{"compound": "cubic TlI", "method": "r²SCAN, on the structure from PBE0, of the electrons alone, at long wavelengths", "refractive index from the r2SCAN meta-GGA": 2.473, "r²SCAN-calculated refractive index anisotropy Δn": 0.000, "observed": "refractive index 2.85 (CsCl type, at 546 nm, approximate)"}
{"compound": "RhNb₂Zr₂", "space_group": "No. 139", "method": "r2SCAN meta-GGA", "volume per atom [Å³/atom]": 19}
{"compound": "Li₂Cs₂As", "space_group": "No. 166", "method": "r²SCAN, for the best-conducting or the mean polarisation", "photon energy at which the interband ε2 reaches 1 for the best-conducting or the mean polarization [eV]": 0.87, "lowest plasmon energy ħω_p (highest-conductivity or averaged polarization) [eV]": 0.83}
{"compound": "(310)-oriented Ti₈ON₃ surface", "space_group": "No. 65", "method": "r2SCAN meta-GGA", "E_surf [J/m^2]": 2.3}
{"compound": "AlAg₂BSe₄", "space_group": "No. 82", "method": "Boltzmann equation in r²SCAN+rVV10", "wave-like tunneling fraction of the lattice thermal conductivity at room temperature from the Boltzmann transport equation with r2SCAN [%]": 24.00, "ratio of κL in the most conductive direction to that in the least conductive at room temperature (Boltzmann transport, r²SCAN)": 1.38, "lattice thermal conductivity along the least conductive direction at room temperature (BTE, r2SCAN) [W/(m·K)]": 0.57, "mean relative spectral width of the phonon modes at room temperature from Boltzmann transport theory at the r²SCAN level [%]": 5.10, "κl,avg (300 K, phonon BTE, r2SCAN) [W/(m·K)]": 0.72}
{"compound": "WSr₃O₆", "space_group": "No. 14", "method": "Boltzmann equation in r²SCAN", "wave-like tunneling fraction of the lattice thermal conductivity at room temperature from the Boltzmann transport equation with r2SCAN [%]": 27.77, "ratio of κL in the most conductive direction to that in the least conductive at room temperature (Boltzmann transport, r²SCAN)": 1.17, "lattice thermal conductivity along the least conductive direction at room temperature (BTE, r2SCAN) [W/(m·K)]": 1.60, "mode-averaged phonon linewidth normalized by frequency at room temperature with the r2SCAN meta-GGA [%]": 5.1, "r²SCAN-calculated mean κph at room temperature [W/(m·K)]": 1.69}
{"compound": "InPd₂Ca₂", "space_group": "No. 15", "method": "phonons alone in r²SCAN, at 300 K", "electron mean free path λ at room temperature (r2SCAN) [nm]": 17.9}
{"compound": "Al₂ScB₆", "space_group": "No. 55", "method": "r2SCAN meta-GGA", "volume per atom [Å³/atom]": 9}
{"compound": "Al₆Ca₄O₁₃", "space_group": "No. 217", "method": "r2SCAN meta-GGA", "computed E_gap [eV]": 4.5}
{"compound": "CaSb₂Te₄", "space_group": "No. 166", "method": "derived from AMSET without the carriers' screening of phonons (r²SCAN's bands fitted to HSE06's, with spin-orbit coupling), and from the phonons' Boltzmann equation (r²SCAN+rVV10)", "dimensionless figure of merit at 600 K, optimized over hole concentration, with the phonon thermal conductivity scaled from 300 K": 0.206}
{"compound": "GaHf₄C₂", "space_group": "No. 63", "method": "r2SCAN meta-GGA", "formation energy per atom [eV per atom]": -0.8}
{"compound": "Fe3Se4S2", "space_group": "Pm", "method": "r2SCAN meta-GGA", "volume per atom [Å³/atom]": 15}